Formula; Space group; Method; Formation energy per atom [eV atom⁻¹]
Ti4CN3; P-3m1; MACE-MPA-0 (machine-learned potential); -1.4